Calculated properties

[r²SCAN] InGaZnO₄ quenched into the amorphous state at 270 K ps⁻¹, In atom (with a share of the trapped electrons; neighbours O at 2.09, 2.22, 2.27, 2.39 and 2.43 Å; nearest metal In at 2.84 Å; 3.17 Å from the defect) at interstitial H (charge -1; as a hydroxyl; nearest metals Ga at 2.3 Å, Ga at 2.3 Å, Zn at 2.4 Å, Zn at 2.5 Å and In at 3.2 Å) (remark: a learned potential made the glass; metals trap two of the electrons, and in HSE06 such forms are almost never as stable as charge +1; includes a lasting rearrangement of the glass): gain of s electrons in the atom's sphere (relative to the same atom without the defect) = 0.08
[r²SCAN] indium gallium oxide (amorphous, 2 In per 1 Ga), In atom (with a share of the trapped electrons; neighbours O at 2.12, 2.14, 2.19, 2.36 and 2.64 Å; nearest metal In at 2.84 Å; 1.74 Å from the defect) at an O vacancy (charge 0; the missing O was bonded to 2 In and 1 Ga; nearest metals In at 1.7 Å, In at 1.7 Å, Ga at 2.6 Å, Ga at 3.1 Å and Ga at 3.3 Å) (remark: a learned potential made the glass; it may ionize in a larger cell): gain of s electrons in the atom's sphere (relative to the same atom without the defect) = 0.09
[r²SCAN] amorphous 1:2:1 indium-gallium-zinc oxide, In atom (with a share of the trapped electrons; neighbours O at 2.09, 2.15, 2.32 and 2.36 Å; nearest metal Ga at 2.67 Å; 1.62 Å from the defect) at an O vacancy (charge 0; the missing O was bonded to 1 In, 2 Ga and 1 Zn; nearest metals Ga at 1.6 Å, In at 1.6 Å, Zn at 1.9 Å, Ga at 3.2 Å and Ga at 3.2 Å) (remark: a learned potential made the glass; includes a lasting rearrangement of the glass): gain of s electrons in the atom's sphere (relative to the same atom without the defect) = 0.11
[r²SCAN] gallium zinc oxide (amorphous, 1 Ga per 1 Zn), Zn atom (with a share of the trapped electrons; neighbours O at 1.94, 2.03 and 2.20 Å; nearest metal Ga at 2.57 Å; 1.75 Å from the defect) at an O vacancy (charge 0; the missing O was bonded to 2 Ga and 2 Zn; nearest metals Zn at 1.7 Å, Ga at 1.8 Å, Ga at 1.8 Å, Zn at 2.6 Å and Zn at 3.1 Å) (remark: a learned potential made the glass): gain of s electrons in the atom's sphere (relative to the same atom without the defect) = 0.06
[r²SCAN] amorphous 5:1:3 indium-gallium-zinc oxide, In atom (with a share of the trapped electrons; neighbours O at 2.12, 2.14, 2.25 and 2.32 Å; nearest metal Zn at 2.62 Å; 3.66 Å from the defect) at interstitial H (charge -1; as a hydroxyl; nearest metals Zn at 2.4 Å, In at 2.6 Å, Zn at 2.6 Å, In at 2.7 Å and Zn at 2.9 Å) (remark: a learned potential made the glass; it may ionize in a larger cell; metals trap two of the electrons, and in HSE06 such forms are almost never as stable as charge +1; includes a lasting rearrangement of the glass): gain of s electrons in the atom's sphere (relative to the same atom without the defect) = 0.13
[r²SCAN] amorphous In-Ga-Zn oxide (In:Ga:Zn = 1:3:6), Zn atom (with a share of the trapped electrons; neighbours O at 1.90, 2.06 and 2.10 Å; nearest metal In at 2.58 Å; 5.87 Å from the defect) at an O vacancy holding one H (charge -1; as H on metal; the missing O was bonded to 1 In, 1 Ga and 1 Zn; nearest metals Ga at 2.1 Å, Zn at 2.3 Å, Zn at 3.1 Å, In at 3.4 Å and Zn at 3.5 Å) (remark: a learned potential made the glass; it may ionize in a larger cell; metals trap two of the electrons, and in HSE06 such forms are almost never as stable as charge +1): gain of s electrons in the atom's sphere (relative to the same atom without the defect) = 0.07
[r²SCAN] amorphous 2:2:1 indium-gallium-zinc oxide, In atom (with a share of the trapped electrons; neighbours O at 2.18, 2.19, 2.22, 2.23 and 2.37 Å; nearest metal In at 2.79 Å; 2.87 Å from the defect) at interstitial H (charge -1; as a hydroxyl; nearest metals Zn at 2.4 Å, Zn at 2.5 Å, In at 2.8 Å, In at 2.9 Å and In at 2.9 Å) (remark: a learned potential made the glass; metals trap two of the electrons, and in HSE06 such forms are almost never as stable as charge +1; includes a lasting rearrangement of the glass): gain of s electrons in the atom's sphere (relative to the same atom without the defect) = 0.05
[r²SCAN] amorphous 1:4:1 indium-gallium-zinc oxide, Ga atom (with a share of the trapped electrons; neighbours O at 1.86, 1.88 and 1.90 Å; nearest metal Ga at 2.52 Å; 1.61 Å from the defect) at an O vacancy (charge 0; the missing O was bonded to 3 Ga; nearest metals Ga at 1.6 Å, Ga at 1.7 Å, Ga at 2.4 Å, Ga at 2.8 Å and Ga at 3.2 Å) (remark: a learned potential made the glass): gain of s electrons in the atom's sphere (relative to the same atom without the defect) = 0.06
[r²SCAN] amorphous 3:1:2 indium-gallium-zinc oxide, In atom (with a share of the trapped electrons; neighbours O at 2.10, 2.12, 2.13 and 2.42 Å; nearest metal In at 2.67 Å; 2.7 Å from the defect) at interstitial H (charge -1; as a hydroxyl; nearest metals Zn at 2.5 Å, Ga at 2.6 Å, Zn at 2.6 Å, Zn at 2.6 Å and In at 2.7 Å) (remark: a learned potential made the glass; it may ionize in a larger cell; metals trap two of the electrons, and in HSE06 such forms are almost never as stable as charge +1; includes a lasting rearrangement of the glass): gain of s electrons in the atom's sphere (relative to the same atom without the defect) = 0.12
[r²SCAN] amorphous Ga₂O₃, Ga atom (with a share of the trapped electrons; neighbours O at 1.86, 1.94, 1.94 and 2.12 Å; nearest metal Ga at 2.54 Å; 1.7 Å from the defect) at an O vacancy (charge 0; the missing O was bonded to 3 Ga; nearest metals Ga at 1.5 Å, Ga at 1.7 Å, Ga at 2.0 Å, Ga at 2.8 Å and Ga at 3.1 Å) (remark: a learned potential made the glass): gain of s electrons in the atom's sphere (relative to the same atom without the defect) = 0.06
[r²SCAN] amorphous In-Ga-Zn oxide (In:Ga:Zn = 4:2:3), In atom (with a share of the trapped electrons; neighbours O at 2.08, 2.13 and 2.17 Å; nearest metal In at 2.84 Å; 1.72 Å from the defect) at an O vacancy (charge 0; the missing O was bonded to 2 In and 2 Zn; nearest metals In at 1.7 Å, In at 2.2 Å, Zn at 2.2 Å, Zn at 2.6 Å and In at 3.4 Å) (remark: a learned potential made the glass): gain of s electrons in the atom's sphere (relative to the same atom without the defect) = 0.13
[r²SCAN] indium zinc oxide (amorphous, 1 In per 3 Zn), In atom (with a share of the trapped electrons; neighbours O at 2.20, 2.21, 2.23, 2.26 and 2.39 Å; nearest metal Zn at 2.88 Å; 1.75 Å from the defect) at an O vacancy (charge 0; the missing O was bonded to 2 In and 2 Zn; nearest metals In at 1.7 Å, Zn at 2.3 Å, In at 2.5 Å, Zn at 2.6 Å and Zn at 3.1 Å) (remark: a learned potential made the glass; it may ionize in a larger cell; includes a lasting rearrangement of the glass): gain of s electrons in the atom's sphere (relative to the same atom without the defect) = 0.12